DFT results

orthorhombic CeVB4 (Cmmm, #65), temperature: 1200 by PET-OMat → difference between the largest and the smallest expansion along the cell's axes, from 300 K to 1200 K, in dynamics under a universal potential 0.4 10⁻⁶/K
monoclinic Na4Al3Si3O12(O2) (C2, #5) by DFT-r2SCAN → energy of formation -2.7 eV per atom